Calculated properties

formula; case; functional; remark; leaving-group distance d(Ge–O_lg) at the attacked Ge [angstrom]; Ge–Cl distance (attacked atom to the molecule's Cl) [angstrom]; distance between the Cl of the molecule and the transferred H [angstrom]; O(leaving)–H(transferred) distance [angstrom]
GeO2 glass; reaction Ge-O + HCl → Ge-Cl + H-O of one molecule with one Ge-O bond, product state, one 1.74 Å Ge–O bond chosen for a low-energy product, attacked Ge bonded to 4 O, leaving O bonded to 2 Ge at 136° to the reacting bond; r2SCAN+rVV10; "a learned potential made the glass; the attacked bond doesn't fully break"; 2.05; 2.14; 3.59; 0.99